{"compound": "tetragonal Cu3NiSb4Sr2", "space_group": "P-4m2, #115", "method": "DFT (r2SCAN)", "EFG tensor eigenvalue Vzz for Sr [×10²¹ V/m²]": 1.19, "EFG asymmetry parameter η at the Sr site": 0.74, "Sr quadrupolar coupling magnitude [MHz]": 8.75, "highest ν_NQR(Sr) [MHz]": 1.39}
{"compound": "Y2PdSn4", "space_group": "Amm2", "method": "DFT (r2SCAN)", "shortest Pd–Sn distance [angstrom]": 2.56, "Sn–Sn nearest-neighbor distance [angstrom]": 2.86, "shortest Y–Sn distance [angstrom]": 3.19}
{"compound": "AgScCr2O7", "space_group": "C2", "method": "hybrid DFT (HSE06)", "calculated min. direct gap [eV]": 1.55}
{"compound": "cubic MnSTe", "space_group": "F-43m, #216", "method": "DFT (r2SCAN)", "G [GPa]": 18.0, "E-modulus [GPa]": 46.3, "Poisson's ratio ν": 0.28, "mass density [g/cm3]": 5.13, "bulk modulus −V(∂P/∂V) [GPa]": 35.4, "AU": 0.09}
{"compound": "tetragonal GeMnNiRh", "space_group": "I-4m2, #119", "method": "DFT (r2SCAN)", "average interband ε₂ between 800 and 2500 nm": 20}
{"compound": "monoclinic AlMo4W", "space_group": "C2/m, #12", "method": "DFT (r2SCAN)", "EFG tensor eigenvalue Vzz for W [×10²¹ V/m²]": -3.17, "EFG asymmetry parameter η at the W site": 0.90, "EFG tensor eigenvalue Vzz for Al [×10²¹ V/m²]": -0.72, "EFG asymmetry parameter η at the Al site": 0.29, "Al quadrupolar coupling magnitude [MHz]": 2.57, "highest ν_NQR(Al) [MHz]": 0.758}
{"compound": "triclinic C12H10Br4Hg2N4", "space_group": "P-1, #2", "method": "r2SCAN+rVV10", "E(VB) − E(VB−1) [eV]": 0.02}
{"compound": "orthorhombic MnN3Y2", "space_group": "Immm, #71", "method": "DFT (r2SCAN)", "elastic modulus c11 [GPa]": 291, "elastic modulus c12 [GPa]": 58.2, "elastic modulus c13 [GPa]": 67.2, "elastic modulus c22 [GPa]": 417, "elastic modulus c23 [GPa]": 131, "elastic modulus c33 [GPa]": 382}
{"compound": "CaIrPdGe2", "space_group": "I-4m2", "method": "DFT (r2SCAN)", "real permittivity ε′ at 633 nm": -3.7, "dielectric loss factor ε″ at 633 nm wavelength": 13}
{"compound": "hexagonal AlCTaTi", "space_group": "P6_3mc, #186", "method": "DFT (r2SCAN)", "wavelength of the dip in R(λ) [nm]": 490, "dip reflectivity R_dip [%]": 41}
{"compound": "monoclinic Cl7GaGe3", "space_group": "C2/m, #12", "method": "r2SCAN+rVV10", "electron effective mass me* at 3° to [101] [m_e]": 0.43, "effective mass of electrons along the crystallographic b axis [m_e]": 0.44, "electron effective mass me* at 20° to [10−1] [m_e]": 7.2}
{"compound": "V2RuC", "space_group": "R-3m", "method": "DFT (r2SCAN)", "CIELAB lightness L*": 83, "CIE 1976 a* coordinate": -2, "CIE b*": 1, "colour coordinate C* (CIELAB)": 2}